## Al3GaP4 (No. 215), magnesium at an interstitial site (Mg_i), ordered alloy
DD-RSH-CAM results
distance from the Mg atom to its nearest neighbour, P (charge +2): 2.42 Å
distance from the Mg atom to its nearest neighbour, P (charge 0): 2.40 Å